First-principles data

We ran PBE on PbHgS2 (lead mercury sulfide) in P-4m2, tetragonal and found that its mass per unit volume is 6.228 g/cm3, its average nearest-neighbor distance is 2.679 Å, its a-axis lattice constant is 4.456 Å, its cell parameter along the c axis is 6.336 Å and its average distance from the Pb site to its 4 nearest neighbors is 2.859 Å.
When beta-Si3N4 in P63/m is calculated with GFN1-xTB (tight binding), the relative total energy (I-43d phase taken as zero) is -105.7 meV atom⁻¹.
When a sheet of InGaS2 (+2% biaxial strain in its plane) is calculated with PBE, the conduction-band effective mass is 0.21 m0.
We ran PBEsol on the Cs-Bi compound Cs3Bi in Fm-3m, cubic and found that its bulk modulus is 10 GPa.
We ran MACE-MPA-0 (machine-learned potential) on Bi5Sb3 (bismuth antimonide) in R3m, rhombohedral and found that its Voigt–Reuss–Hill shear modulus is 10.78 GPa, its Young's modulus E in the Hill approximation is 29.09 GPa, its second-order elastic constant C11 is 58.62 GPa, its second-order elastic constant C12 is 23.17 GPa, its second-order elastic constant C13 is 26.56 GPa and its second-order elastic constant C33 is 32.46 GPa.
We ran PBEsol on a sheet of AlTe and found that its E_vac − E_VBM is 4.8 eV.
When MnCl2 (manganese chloride) in C2/m, monoclinic (+1.5% shear deformation between [010] and [100]) is calculated with LDA (remark: doubtful), the conduction-band effective mass is 1.84 m0.
When cubic ZrC is calculated with PBE, the bulk modulus is 223 GPa. When ZrC (Fm-3m) is measured, the bulk modulus is 206 GPa (298 K).
We ran PBE on Ga2Al2NP3 in Pm, monoclinic and found that its atomic volume is 18 A^3/atom.
We ran PBEsol on FeMgO2 in C2/m (remark: not the ground state) and found that its maximum site-projected spin moment is 3.486 Bohr magnetons.
We ran PBE on YSc2Al2P5 (yttrium scandium aluminum phosphide) in R3m, rhombohedral and found that its E_form is -1.0 eV atom⁻¹.
We ran revTPSS on FePd in Pm-3m (remark: not the ground state) and found that its atomic volume is 14 A^3/atom.
We ran MACE-MPA-0 (machine-learned potential) on fcc LaH3 (uniaxially strained by +1% along [110]) and found that its atomic volume is 11 A^3/atom.
We ran LDA on a 2D form of Sn4S5Te2Se and found that its density of electronic states g(E) within roughly 0.2 eV on either side of the Fermi level is 0.173 states/eV per atom.
We ran PBEsol on Al2PAs in P3m1, trigonal and found that its E_form is -0.5 eV atom⁻¹.
When W3MoO12 in Pmm2 (-0.75% biaxial strain in the (100) plane) is calculated with MACE-MPA-0 (machine-learned potential), the E_strained − E_unstrained is 1.123 meV atom⁻¹ and the half-trace of the in-plane stress tensor (compression negative) is -1.685 GPa.